According to BEEF-vdW, on RPBE's structures, a (103)-oriented surface of Au₂CsIn₅ (Immm) (remark: relaxed again to a volume 11% larger than its try's) has an adsorption energy of COOH by BEEF-vdW of -0.30 eV, an adsorption energy of COOH less that of HCOO by BEEF-vdW of 1.36 eV and an adsorption energy of HCOO by BEEF-vdW of -1.65 eV.